DFT results

MgNiSiO4 in No. 62 | r2SCAN+U | largest site-resolved magnetic moment 1.72 Bohr magnetons | magnetization 0.00 T | ferromagnetic stabilization energy relative to the lowest competing magnetic order -10 meV per magnetic atom
TiV3C2As2 in No. 156 | PBEsol | shear modulus 138 GPa | E 340 GPa
Ti7Pt3 in No. 12 | r2SCAN | density 9.50 g/cc | signed distance to the hull of all other phases (positive above) 101 meV/atom | cohesive energy per atom 5.63 eV per atom | electronic density of states at the Fermi level N(EF) 0.86 per eV per atom
Pr3CdN in Pm-3m | r2SCAN | energy cost of the most favourable interchange of two atoms of different species 2.91 eV
Li2CaSiO4 in No. 121 | r2SCAN | net magnetic moment μ 0.00 μB per atom
Ti5Sn2C3 in R-3m | r2SCAN | ΔEf -0.85 eV per atom
Ba2AlSe4 in No. 14 | r2SCAN+rVV10 | atomic volume 30.3 Å³ per atom
Ba5Ga5Sb(0001) surface in No. 187 | r2SCAN (remark: on the Ba side of (0001), next to Ba and Ga) | r²SCAN barrier height Eb for dissociative chemisorption of gaseous H2 0.227 eV | E_ads(dissociated H2, adjacent fragments, r2SCAN) -0.36 eV | ETS for H2 dissociation in r2SCAN 0.23 eV
Th2Tl in No. 140 | PBEsol | shear modulus 29 GPa | E 76 GPa
AuMo6Se8 in No. 148 | r2SCAN | density 7.37 g/cc | signed distance to the hull of all other phases (positive above) 71 meV/atom | cohesive energy per atom 4.36 eV per atom | electronic density of states at the Fermi level N(EF) 0.68 per eV per atom
V5C2 in No. 2 | OFR2 | net magnetic moment μ 0.00 μB per atom
La7Ag8ScO16(1-12) surface in No. 2 | r2SCAN | surface energy σ 0.56 J m⁻²